Relaxed structures from a DFT study of these cases:
- interstitial N in Al3Hf (I4/mmm)
- interstitial N next to a vacancy of Hf in Al3Hf (I4/mmm)
- N on Al's site in Al3Hf (I4/mmm)
- interstitial N next to a vacancy of Al in Al3Hf (I4/mmm)

They can include metastable forms and reference structures, such as a clean host or a free molecule. Learned potentials proposed many of the starting structures, and made any amorphous part.

A periodic cell (Al192Hf64N), relaxed in r2SCAN:
257
Lattice="0 0 17.7043 0 15.692 8.8522 -15.692 0 8.8522" pbc="T T T"
Al -1.962 0 2.304
Al -7.855 0 4.439
Hf -1.962 1.954 4.407
Al -3.925 3.919 4.432
Hf -1.961 5.881 4.425
Al 0 7.844 4.426
Al -3.946 0 4.456
Al -9.812 0 6.639
Al -5.891 0 6.642
Al -1.962 0 6.635
Al -7.85 1.964 6.642
Al -3.926 1.964 6.636
Al -5.885 3.927 6.641
Al -1.962 3.924 6.635
Al -3.922 5.885 6.639
Al -0.001 5.885 6.639
Al -1.962 7.847 6.639
Hf -3.923 0 8.848
Hf 0 0 8.848
Al -5.885 1.962 8.849
Al -1.962 1.962 8.843
Hf -15.576 0 8.871
Hf -11.773 0 8.853
Hf -7.846 0 8.852
Al -13.678 2.003 8.859
Al -9.806 1.964 8.854
Hf -11.751 3.942 8.853
Hf -7.844 3.927 8.853
Hf -3.922 3.922 8.85
Hf -0.001 3.922 8.85
Al -9.8 5.893 8.852
Al -5.88 5.887 8.852
Al -1.962 5.885 8.851
Hf -7.842 7.849 8.853
Hf -3.918 7.851 8.852
Hf -0.005 7.851 8.852
Al -5.881 9.81 8.853
Al -1.962 9.825 8.859
Hf 0 11.793 8.851
Al -13.691 0 11.095
Al -9.808 0 11.067
Al -5.89 0 11.058
Al -1.962 0 11.05
Al -15.642 1.983 11.097
Al -11.754 1.973 11.071
Al -7.847 1.963 11.064
Al -3.924 1.966 11.059
Al 0.001 1.966 11.059
Al -13.714 3.935 11.068
Al -9.801 3.931 11.068
Al -5.885 3.926 11.064
Al -1.962 3.926 11.063
Al -11.765 5.891 11.068
Al -7.841 5.89 11.065
Al -3.923 5.887 11.063
Al 0 5.887 11.063
Al -9.808 7.846 11.065
Al -5.88 7.85 11.065
Al -1.962 7.851 11.065
Al -7.85 9.801 11.068
Al -3.923 9.815 11.065
Al 0 9.815 11.065
Al -5.901 11.757 11.068
Al -1.961 11.783 11.058
Al -3.973 13.709 11.097
Al -3.933 0 13.206
Al -15.669 0 13.308
Al -11.76 0 13.291
Al -7.849 0 13.268
Hf -13.715 1.968 13.287
Hf -9.805 1.966 13.279
Hf -5.887 1.963 13.278
Hf -1.961 1.962 13.274
Al -15.69 3.919 13.284
Al -11.762 3.931 13.287
Al -7.847 3.928 13.272
Al -3.923 3.924 13.268
Al 0 3.924 13.268
Hf -13.733 5.884 13.279
Hf -9.806 5.89 13.279
Hf -5.881 5.885 13.279
Hf -1.962 5.888 13.276
Al -11.771 7.845 13.279
Al -7.844 7.847 13.279
Al -3.923 7.848 13.278
Al 0 7.848 13.278
Hf -13.734 9.807 13.279
Hf -9.809 9.802 13.279
Hf -5.882 9.808 13.279
Hf -1.962 9.811 13.277
Al -7.853 11.761 13.287
Al -3.925 11.773 13.284
Hf -9.81 13.726 13.279
Hf -5.9 13.724 13.287
Hf -1.962 13.738 13.259
Al -1.962 0 15.342
Al -13.724 0 15.494
Al -9.803 0 15.492
Al -5.93 0 15.467
Al -15.689 1.964 15.488
Al -11.765 1.964 15.495
Al -7.858 1.975 15.49
Al -3.951 1.956 15.477
Al -13.73 3.927 15.493
Al -9.811 3.931 15.49
Al -5.894 3.931 15.494
Al -1.962 3.946 15.474
Al -11.772 5.889 15.492
Al -7.847 5.889 15.49
Al -3.926 5.884 15.492
Al -13.733 7.847 15.492
Al -9.808 7.846 15.492
Al -5.882 7.845 15.492
Al -1.962 7.845 15.491
Al -15.689 9.808 15.492
Al -11.768 9.803 15.49
Al -7.843 9.803 15.492
Al -3.922 9.807 15.491
Al -0.001 9.807 15.491
Al -13.721 11.761 15.494
Al -9.804 11.761 15.49
Al -5.885 11.765 15.493
Al -1.962 11.768 15.487
Al -11.757 13.717 15.49
Al -7.85 13.728 15.495
Al -3.926 13.728 15.488
Al -1.962 1.957 17.581
Hf -11.769 0 17.704
Hf -7.842 0 17.706
Hf -4.039 0 17.723
Al -13.73 1.962 17.701
Al -9.809 1.964 17.706
Al -5.937 2.003 17.712
Hf -11.771 3.927 17.705
Hf -7.864 3.942 17.705
Hf -3.923 3.899 17.703
Hf 0 3.899 17.703
Al -13.735 5.887 17.704
Al -9.815 5.893 17.704
Al -5.881 5.882 17.705
Al -1.961 5.867 17.711
Hf -11.773 7.849 17.705
Hf -7.842 7.843 17.705
Hf -3.918 7.841 17.705
Hf -0.005 7.841 17.705
Al -13.734 9.81 17.705
Al -9.8 9.799 17.704
Al -5.88 9.805 17.704
Al -1.962 9.807 17.703
Hf -11.751 11.75 17.705
Hf -7.844 11.765 17.705
Hf -3.922 11.77 17.703
Hf -0.001 11.77 17.703
Al -13.678 13.689 17.712
Al -9.806 13.728 17.706
Al -5.885 13.73 17.701
Al -1.962 13.73 17.695
N -1.961 0 17.946
Al -13.725 0 19.91
Al -9.807 0 19.919
Al -5.924 0 19.947
Al -11.768 1.963 19.916
Al -7.861 1.973 19.923
Al -3.973 1.983 19.949
Al -13.73 3.926 19.916
Al -9.814 3.931 19.92
Al -5.901 3.935 19.92
Al -1.961 3.909 19.911
Al -11.774 5.89 19.918
Al -7.85 5.891 19.92
Al -3.923 5.877 19.918
Al 0 5.877 19.918
Al -13.735 7.85 19.917
Al -9.808 7.846 19.917
Al -5.88 7.842 19.917
Al -1.961 7.841 19.917
Al -11.765 9.801 19.92
Al -7.841 9.802 19.918
Al -3.923 9.805 19.915
Al 0 9.805 19.915
Al -13.714 11.757 19.92
Al -9.801 11.761 19.92
Al -5.885 11.766 19.916
Al -1.961 11.766 19.915
Al -15.642 13.709 19.949
Al -11.754 13.719 19.923
Al -7.847 13.729 19.916
Al -3.924 13.726 19.911
Al 0.001 13.726 19.911
Al -15.682 0 22.058
Al -11.766 0 22.12
Hf -13.728 1.963 22.13
Hf -9.81 1.966 22.132
Hf -5.9 1.968 22.139
Al -11.768 3.928 22.124
Al -7.853 3.931 22.139
Hf -13.734 5.885 22.131
Hf -9.809 5.89 22.131
Hf -5.882 5.884 22.131
Al -11.771 7.847 22.131
Al -7.844 7.845 22.131
Al -3.923 7.844 22.131
Hf -13.733 9.808 22.131
Hf -9.806 9.802 22.131
Hf -5.881 9.807 22.131
Hf -1.961 9.804 22.128
Al -15.69 11.773 22.136
Al -11.762 11.761 22.139
Al -7.847 11.764 22.124
Al -3.923 11.768 22.12
Al 0 11.768 22.12
Hf -13.715 13.724 22.139
Hf -9.805 13.726 22.132
Hf -5.887 13.729 22.13
Hf -1.961 13.73 22.126
Al -13.685 0 24.32
Al -15.664 1.956 24.33
Al -11.757 1.975 24.342
Al -13.721 3.931 24.346
Al -9.804 3.931 24.342
Al -15.689 5.884 24.344
Al -11.768 5.889 24.342
Al -7.843 5.889 24.344
Al -13.733 7.845 24.344
Al -9.808 7.846 24.344
Al -5.882 7.847 24.344
Al -11.772 9.803 24.344
Al -7.847 9.803 24.342
Al -3.926 9.808 24.344
Al -1.961 11.746 24.326
Al -13.73 11.765 24.345
Al -9.811 11.761 24.342
Al -5.894 11.761 24.346
Al -15.689 13.728 24.34
Al -11.765 13.728 24.347
Al -7.858 13.717 24.342
Al -3.951 13.736 24.33
Al -1.961 13.735 26.433
Al -13.734 5.882 26.557
Hf -11.773 7.843 26.557
Al -13.735 9.805 26.556
Al -9.815 9.799 26.557
Hf -7.864 11.75 26.557
Hf -11.771 11.765 26.557
Hf -3.923 11.793 26.556
Al -13.73 13.73 26.553
Al -9.809 13.728 26.558
Al -5.937 13.689 26.564
Al -13.735 7.842 28.769
Al -11.774 9.802 28.77
Al -13.73 11.766 28.769
Al -9.814 11.761 28.773
Al -11.768 13.729 28.768
Al -7.861 13.719 28.775
Al -11.768 11.764 30.976
Hf -13.728 13.729 30.982
Al -15.664 13.736 33.182

A periodic cell (Al192Hf63N), relaxed in r2SCAN:
256
Lattice="0 0 17.7043 0 15.692 8.8522 -15.692 0 8.8522" pbc="T T T"
Al -2.004 0 2.231
Al -0.022 2.017 2.249
Al -3.928 0 4.409
Al -0.012 0 4.443
Hf -1.961 1.961 4.418
Al -3.922 3.924 4.432
Al -0.002 3.932 4.423
Al -9.781 0 6.619
Al -5.885 0 6.637
Al -1.966 0 6.64
Al -7.837 1.97 6.635
Al -3.923 1.958 6.637
Al -0.003 1.963 6.641
Al -5.879 3.928 6.637
Al -1.958 3.925 6.638
Al -3.922 5.886 6.64
Al -0.001 5.887 6.64
Al -1.962 7.849 6.64
Al -0.003 9.81 6.632
N -13.815 0 8.516
Hf -11.722 0 8.838
Al -9.776 1.987 8.849
Hf -7.854 0 8.851
Hf -3.921 0 8.852
Hf -0.002 0 8.86
Al -5.884 1.961 8.85
Al -1.96 1.96 8.855
Hf -11.813 3.858 8.851
Hf -7.835 3.933 8.851
Hf -3.92 3.922 8.852
Hf 0.001 3.922 8.855
Al -9.825 5.867 8.851
Al -5.882 5.889 8.852
Al -1.96 5.886 8.851
Hf -3.922 7.848 8.852
Hf 0.001 7.85 8.852
Al -5.874 9.819 8.852
Al -1.967 9.81 8.853
Hf -3.884 11.808 8.852
Hf -0.017 11.759 8.853
Al -9.774 0 11.087
Al -5.889 0 11.065
Al -1.967 0 11.069
Al -11.76 1.96 11.061
Al -7.841 1.971 11.065
Al -3.927 1.959 11.066
Al -0.004 1.958 11.074
Al -13.73 3.944 11.07
Al -9.807 3.924 11.056
Al -5.883 3.927 11.066
Al -1.959 3.926 11.066
Al -11.77 5.881 11.06
Al -7.849 5.885 11.062
Al -3.924 5.886 11.064
Al -0.001 5.888 11.065
Al -9.81 7.844 11.061
Al -5.885 7.848 11.062
Al -1.964 7.847 11.064
Al -7.845 9.809 11.06
Al -3.925 9.805 11.061
Al -0.006 9.802 11.071
Al -5.881 11.769 11.06
Al -1.978 11.762 11.066
Al -3.922 13.726 11.063
Al -0.022 13.675 11.101
Al -13.685 0 11.228
Al -11.759 0 13.336
Al -7.846 0 13.284
Al -3.935 0 13.287
Al -0.021 0 13.314
Hf -13.738 1.96 13.27
Hf -9.807 1.963 13.277
Hf -5.89 1.966 13.275
Hf -1.972 1.964 13.283
Al -11.774 3.923 13.283
Al -7.847 3.926 13.287
Al -3.928 3.928 13.271
Al -0.006 3.931 13.273
Hf -13.729 5.895 13.283
Hf -9.811 5.883 13.276
Hf -5.887 5.887 13.278
Hf -1.967 5.893 13.273
Al -11.765 7.848 13.276
Al -7.849 7.846 13.276
Al -3.928 7.847 13.277
Al -0.001 7.845 13.278
Hf -13.728 9.805 13.275
Hf -9.809 9.809 13.277
Hf -5.883 9.805 13.277
Hf -1.965 9.802 13.281
Al -7.84 11.762 13.266
Al -3.922 11.768 13.284
Al -0.002 11.76 13.275
Hf -9.79 13.723 13.269
Hf -5.885 13.726 13.279
Hf -1.961 13.731 13.27
Al -0.048 2.067 15.443
Al -13.734 0 15.504
Al -9.804 0 15.498
Al -5.882 0 15.489
Al -2.016 0 15.466
Al -11.769 1.959 15.495
Al -7.844 1.961 15.492
Al -3.926 1.968 15.492
Al -13.736 3.927 15.491
Al -9.809 3.923 15.492
Al -5.885 3.924 15.494
Al -1.991 3.945 15.484
Al -11.769 5.885 15.493
Al -7.848 5.884 15.494
Al -3.929 5.891 15.494
Al -0.003 5.882 15.485
Al -5.885 7.844 15.493
Al -1.962 7.843 15.492
Al -13.73 7.852 15.493
Al -9.812 7.85 15.493
Al -11.771 9.816 15.495
Al -7.845 9.803 15.491
Al -3.922 9.806 15.492
Al -0.001 9.805 15.493
Al -13.727 11.774 15.501
Al -9.796 11.762 15.493
Al -5.879 11.764 15.489
Al -1.958 11.767 15.49
Al -11.715 13.704 15.458
Al -7.837 13.722 15.488
Al -3.923 13.734 15.489
Al -0.003 13.729 15.493
Hf -11.77 0 17.711
Hf -7.844 0 17.705
Hf -3.922 0 17.703
Al -1.793 1.796 17.694
Al -13.733 1.958 17.714
Al -9.808 1.961 17.709
Al -5.874 1.959 17.704
Hf -11.774 3.918 17.706
Hf -7.843 3.92 17.703
Hf -3.884 3.884 17.704
Hf -0.017 3.933 17.705
Al -13.731 5.885 17.705
Al -9.81 5.884 17.702
Al -5.874 5.873 17.704
Al -1.967 5.882 17.705
Hf -11.774 7.85 17.703
Hf -7.849 7.847 17.703
Hf -3.922 7.844 17.704
Hf 0.001 7.842 17.704
Al -13.73 9.824 17.702
Al -9.825 9.825 17.703
Al -5.882 9.803 17.704
Al -1.96 9.806 17.703
Hf -11.813 11.834 17.703
Hf -7.835 11.759 17.703
Hf -3.92 11.77 17.704
Hf 0.001 11.77 17.707
Al -9.776 13.705 17.701
Al -5.884 13.731 17.702
Al -1.96 13.732 17.707
Al -13.945 13.844 17.748
Al -13.732 0 19.932
Al -9.804 0 19.918
Al -5.879 0 19.919
Al -11.768 1.957 19.926
Al -7.84 1.963 19.915
Al -3.922 1.966 19.915
Al -13.735 3.924 19.924
Al -9.809 3.925 19.914
Al -5.881 3.923 19.912
Al -1.978 3.93 19.918
Al -11.769 5.884 19.916
Al -7.845 5.883 19.912
Al -3.925 5.887 19.913
Al -0.006 5.89 19.923
Al -13.73 7.848 19.915
Al -9.81 7.848 19.913
Al -5.885 7.844 19.914
Al -1.964 7.845 19.916
Al -11.77 9.811 19.912
Al -7.849 9.807 19.915
Al -3.924 9.806 19.916
Al -0.001 9.804 19.917
Al -13.73 11.748 19.922
Al -9.807 11.768 19.908
Al -5.883 11.765 19.918
Al -1.959 11.766 19.919
Al -11.76 13.732 19.913
Al -7.841 13.721 19.917
Al -3.927 13.733 19.918
Al -0.004 13.734 19.926
Al -11.744 0 22.147
Al -7.837 0 22.123
Hf -9.79 1.969 22.121
Hf -5.885 1.966 22.131
Al -11.768 3.918 22.126
Al -7.84 3.93 22.118
Hf -13.728 5.887 22.128
Hf -9.809 5.883 22.129
Hf -5.883 5.887 22.129
Hf -1.965 5.89 22.133
Al -11.765 7.844 22.129
Al -7.849 7.846 22.128
Al -3.928 7.845 22.129
Al -0.001 7.847 22.13
Hf -13.729 9.797 22.136
Hf -9.811 9.809 22.128
Hf -5.887 9.805 22.13
Hf -1.967 9.799 22.125
Al -11.774 11.769 22.135
Al -7.847 11.766 22.139
Al -3.928 11.764 22.123
Al -0.006 11.761 22.125
Hf -13.738 13.732 22.122
Hf -9.807 13.729 22.13
Hf -5.89 13.726 22.128
Hf -1.972 13.728 22.135
Hf -13.738 1.952 22.166
Al -13.72 0 24.264
Al -11.715 1.988 24.31
Al -9.796 3.93 24.345
Al -11.771 5.876 24.347
Al -7.845 5.889 24.343
Al -13.73 7.84 24.345
Al -9.812 7.842 24.345
Al -5.885 7.848 24.345
Al -11.769 9.807 24.345
Al -7.848 9.808 24.346
Al -3.929 9.801 24.346
Al -1.991 11.747 24.336
Al -13.736 11.765 24.344
Al -9.809 11.769 24.344
Al -5.885 11.768 24.347
Al -0.048 13.625 24.295
Al -11.769 13.733 24.347
Al -7.844 13.731 24.344
Al -3.926 13.724 24.344
Al -13.727 3.918 24.353
Al -1.793 13.896 26.546
Al -13.945 1.848 26.6
Al -13.73 5.868 26.554
Hf -11.774 7.842 26.555
Hf -7.849 7.845 26.555
Al -13.731 9.807 26.558
Al -9.81 9.808 26.554
Hf -11.774 11.774 26.558
Hf -7.843 11.772 26.555
Al -13.733 13.734 26.566
Al -9.808 13.731 26.561
Al -5.874 13.733 26.556
Al -13.73 7.844 28.767
Al -11.769 9.808 28.768
Al -13.735 11.768 28.776
Al -9.809 11.767 28.766
Al -11.768 13.735 28.778
Al -7.84 13.729 28.767
Al -11.768 11.774 30.978
Hf -13.738 13.74 31.018

A periodic cell (Al191Hf64N), relaxed in r2SCAN:
256
Lattice="0 0 17.7043 0 15.692 8.8522 -15.692 0 8.8522" pbc="T T T"
Al -0.015 1.951 2.229
Al -1.962 0.016 2.405
Al -7.85 0.005 4.431
Hf -5.886 1.963 4.426
Al -3.928 3.927 4.431
Hf -1.962 5.885 4.426
Al -3.93 0.007 4.511
Hf -1.962 1.977 4.451
Al -9.813 0.001 6.642
Al -7.852 1.963 6.641
Al -5.886 3.929 6.641
Al -1.962 3.932 6.644
Al -3.924 5.89 6.642
Al 0.001 5.89 6.642
Al -1.962 7.856 6.641
Al -0.015 9.818 6.624
Al -5.893 0.008 6.651
Al -1.961 0.013 6.666
Al -3.931 1.97 6.651
Hf -7.851 0.001 8.852
Hf -3.928 0.005 8.852
Al -13.834 1.858 8.852
Al -9.822 1.955 8.852
Al -5.889 1.966 8.852
Al -1.962 1.966 8.852
Hf -11.8 3.892 8.852
Hf -7.847 3.924 8.852
Hf -3.924 3.928 8.852
Hf 0.001 3.928 8.852
Al -9.808 5.885 8.852
Al -5.878 5.899 8.852
Al -1.962 5.895 8.852
Hf -7.815 7.877 8.852
Hf -3.911 7.864 8.852
Hf -0.012 7.864 8.852
Al -1.962 9.843 8.852
Al -5.781 9.911 8.852
Hf -3.548 12.144 8.852
Hf -0.375 12.144 8.852
N -1.961 13.731 8.852
Hf -0.375 15.317 8.852
Al -1.962 0.013 11.039
Al -9.813 0.001 11.063
Al -5.893 0.008 11.054
Al -11.785 1.952 11.06
Al -7.852 1.963 11.063
Al -3.931 1.97 11.054
Al -13.74 3.907 11.06
Al -9.811 3.922 11.059
Al -5.886 3.929 11.063
Al -1.961 3.932 11.061
Al -11.77 5.881 11.059
Al -7.845 5.888 11.059
Al -3.924 5.89 11.063
Al 0.001 5.89 11.063
Al -9.804 7.847 11.059
Al -5.875 7.862 11.06
Al -1.962 7.856 11.063
Al -7.83 9.817 11.06
Al -3.908 9.818 11.081
Al -0.015 9.818 11.081
Al -5.874 11.784 11.081
Al -1.962 11.753 11.257
Al -3.939 13.731 11.257
Al -3.93 0.007 13.194
Al -11.765 0.005 13.283
Al -7.85 0.005 13.274
Hf -13.729 1.963 13.278
Hf -9.808 1.964 13.278
Hf -5.886 1.963 13.278
Hf -1.962 1.977 13.253
Al -15.687 3.927 13.283
Al -11.769 3.923 13.286
Al -7.846 3.923 13.271
Al -3.928 3.927 13.274
Hf -13.728 5.885 13.278
Hf -9.808 5.885 13.278
Hf -5.887 5.885 13.278
Hf -1.962 5.885 13.278
Al -15.687 7.842 13.274
Al -11.769 7.846 13.271
Al -7.846 7.846 13.286
Al -3.928 7.842 13.283
Hf -13.729 9.806 13.278
Hf -9.808 9.805 13.278
Hf -5.886 9.806 13.278
Hf -1.962 9.792 13.303
Al -11.765 11.764 13.274
Al -7.85 11.764 13.283
Hf -9.808 13.731 13.278
Hf -5.9 13.731 13.303
Hf -1.962 13.731 13.341
Al -15.685 0.007 13.363
Al -3.93 11.762 13.363
Al -1.962 0.016 15.299
Al -13.722 0.008 15.503
Al -9.802 0.001 15.494
Al -15.684 1.97 15.503
Al -11.763 1.963 15.493
Al -7.83 1.952 15.497
Al -3.908 1.951 15.476
Al -0.015 1.951 15.476
Al -13.729 3.929 15.493
Al -9.804 3.922 15.498
Al -5.875 3.907 15.497
Al -1.962 3.913 15.493
Al -11.77 5.888 15.498
Al -7.845 5.881 15.498
Al -3.924 5.879 15.494
Al 0.001 5.879 15.494
Al -9.811 7.847 15.498
Al -5.886 7.84 15.493
Al -1.962 7.837 15.496
Al -13.74 7.862 15.497
Al -11.785 9.817 15.497
Al -7.852 9.806 15.493
Al -3.931 9.799 15.503
Al -13.741 11.784 15.476
Al -9.813 11.768 15.494
Al -5.893 11.761 15.503
Al -1.962 11.756 15.518
Al -11.779 13.731 15.493
Al -7.855 13.731 15.496
Al -3.936 13.731 15.518
Hf -15.687 0.005 17.704
Hf -11.764 0.001 17.704
Al -5.781 1.858 17.704
Al -1.961 1.926 17.704
Al -13.726 1.966 17.704
Al -9.793 1.955 17.704
Hf -11.768 3.924 17.704
Hf -7.815 3.892 17.704
Hf -3.911 3.905 17.704
Hf -0.012 3.905 17.704
Al -13.737 5.899 17.704
Al -9.808 5.885 17.704
Al -5.878 5.87 17.704
Al -1.961 5.874 17.704
Hf -7.847 7.845 17.704
Hf -3.924 7.841 17.704
Hf 0.001 7.841 17.704
Hf -11.8 7.877 17.704
Al -9.822 9.814 17.704
Al -5.889 9.803 17.704
Al -1.961 9.803 17.704
Al -13.834 9.911 17.704
Hf -11.787 11.781 17.704
Hf -7.851 11.768 17.704
Hf -3.928 11.764 17.704
Al -13.766 13.731 17.704
Al -9.818 13.731 17.704
Al -5.889 13.731 17.704
Al -1.961 13.731 17.704
Hf -11.787 15.68 17.704
Al -13.722 0.008 19.906
Al -9.802 0.001 19.915
Al -15.684 1.97 19.906
Al -11.763 1.963 19.916
Al -7.83 1.952 19.912
Al -3.908 1.951 19.933
Al -13.729 3.929 19.916
Al -9.804 3.922 19.911
Al -5.875 3.907 19.912
Al -1.961 3.913 19.916
Al -11.77 5.888 19.911
Al -7.845 5.881 19.911
Al -3.924 5.879 19.915
Al 0.001 5.879 19.915
Al -9.811 7.847 19.911
Al -5.886 7.84 19.916
Al -1.961 7.837 19.913
Al -13.74 7.862 19.912
Al -11.785 9.817 19.912
Al -7.852 9.806 19.916
Al -3.931 9.799 19.906
Al -13.741 11.784 19.933
Al -9.813 11.768 19.915
Al -5.893 11.761 19.906
Al -1.961 11.756 19.891
Al -11.779 13.731 19.916
Al -7.855 13.731 19.913
Al -3.936 13.731 19.891
Al -13.741 15.677 19.933
Al -15.676 13.731 20.11
Al -15.685 0.007 22.046
Al -3.93 11.762 22.046
Al -11.765 0.005 22.126
Hf -13.729 1.963 22.131
Hf -9.808 1.964 22.13
Al -15.687 3.927 22.126
Al -11.769 3.923 22.123
Al -7.846 3.923 22.138
Hf -13.728 5.885 22.13
Hf -9.808 5.885 22.13
Hf -5.887 5.885 22.13
Al -15.687 7.842 22.135
Al -11.769 7.846 22.138
Al -7.846 7.846 22.123
Al -3.928 7.842 22.126
Hf -13.729 9.806 22.13
Hf -9.808 9.805 22.13
Hf -5.886 9.806 22.131
Hf -1.961 9.792 22.105
Al -11.765 11.764 22.135
Al -7.85 11.764 22.126
Hf -9.808 13.731 22.13
Hf -5.9 13.731 22.105
Hf -1.961 13.731 22.068
Al -15.685 11.762 22.215
Hf -13.715 13.731 22.155
Al -1.961 11.753 24.151
Al -3.939 13.731 24.151
Al -11.785 1.952 24.349
Al -13.74 3.907 24.349
Al -13.729 7.84 24.345
Al -5.875 7.862 24.349
Al -11.763 9.806 24.345
Al -7.83 9.817 24.349
Al -3.908 9.818 24.328
Al -9.802 11.768 24.346
Al -5.874 11.784 24.328
Al -11.76 13.731 24.348
Al -7.836 13.731 24.345
Al -5.874 15.677 24.328
Al -9.811 3.922 24.35
Al -11.77 5.881 24.35
Al -7.845 5.888 24.35
Al -9.804 7.847 24.35
Al -15.684 9.799 24.355
Al -13.722 11.761 24.355
Al -15.679 13.731 24.37
Al -13.737 5.87 26.556
Hf -11.768 7.845 26.556
Al -13.726 9.803 26.556
Al -9.793 9.814 26.556
Hf -15.687 11.764 26.556
Hf -11.764 11.768 26.556
Hf -7.828 11.781 26.556
Al -13.726 13.731 26.556
Al -9.797 13.731 26.556
Al -5.849 13.731 26.556
Hf -3.548 15.317 26.556
Hf -7.828 15.68 26.556
Al -15.679 13.731 28.743
Al -13.729 7.84 28.768
Al -15.684 9.799 28.758
Al -11.763 9.806 28.768
Al -13.722 11.761 28.758
Al -9.802 11.768 28.767
Al -11.76 13.731 28.765
Al -7.836 13.731 28.768
Al -5.874 15.677 28.785
Al -15.685 11.762 30.898
Hf -13.715 13.731 30.958
Al -15.676 13.731 33.003
Al -13.741 15.677 33.18
